Simulation summary

orthorhombic Ti3Pt3Ge2Si in #44 was studied in r2SCAN+SOC (remark: doubtful: it includes the strain energy of another functional's geometry), where its ΔHf equals -1.0 eV per atom.
Within PET-OMat-S (machine-learned potential), tetragonal SnGe7S2Se4Te2 in #107 is found to have a ΔHf of -0.2 eV per atom.
Within DFT (PBEsol), tetragonal Pt3Cu2 in #83 is found to have a ΔHf of -0.1 eV per atom.
Ti2WCu in P4/mmm was studied in hybrid DFT (HSE06) (remark: doubtful: it includes the strain energy of another functional's geometry), where its ΔHf equals 0.0 eV per atom.
TaGe2 in P6222 was studied in SevenNet-0 (machine-learned potential), where its ΔHf equals -0.3 eV per atom.
A two-dimensional crystal of monoclinic In3Ga3S2Te4 in #8 (1L nanosheet) was studied in PET-MAD-S 1.6+D3(BJ) (machine-learned potential), where its ΔHf equals -0.4 eV per atom.
monoclinic InSiTe3 in #12 was studied in rVV10, where its ΔHf equals -0.2 eV per atom.
monoclinic Co6Pt2Ni in #12 was studied in DFT (r2SCAN) (remark: doubtful: it includes the strain energy of another functional's geometry), where its ΔHf equals -0.1 eV per atom.